GGA-PBEsol gives TmZn2 (space group Imma) a ΔH_f of -0.35 eV per atom.
GGA-PBEsol gives Cd2OS (space group I-42d) a ΔH_f of -0.80 eV per atom.
rev-vdW-DF2 gives WVC2 (space group P31m) a ΔH_f of 0.03 eV per atom.
optPBE-vdW gives GeSe (space group I4/m) a ΔH_f of -0.17 eV per atom. Experimentally, GeSe (Pnma) has a formation enthalpy of -50.3 kJ/mol, or -0.261 eV/atom (298.15 K, fluorine combustion calorimetry).
HSE06+D3(BJ) predicts that K3Ga3S3Te2Se (space group P31m) has a ΔH_f of -0.17 eV per atom.
HSE predicts that Rb2AuCl (space group Cmcm) has a ΔH_f of -1.14 eV per atom.
optB86b-vdW gives MgGeAs2 (space group I-42d) a ΔH_f of -0.26 eV per atom.
GGA-PBEsol predicts that AlAsO4 (space group F-43m) has a ΔH_f of -1.96 eV per atom. When AlAsO4 (P3121) is measured, the formation enthalpy is -1431.1 kJ/mol (298.15 K).
WC predicts that Zr3B4 (space group Immm) (remark: doubtful: it includes the strain energy of another functional's geometry) has a ΔH_f of -0.88 eV per atom.
SevenNet-l3i5 (machine-learned potential) gives Pb2Sn3HgTe6 (space group Cm) a ΔH_f of -0.29 eV per atom.
PET-OMat-S (machine-learned potential) gives Cd5ZnTe3SSe2 (space group Cm) a ΔH_f of -0.53 eV per atom.
HSE06+D3(BJ) gives HRhS2 (space group Pmn2_1) a ΔH_f of -0.58 eV per atom.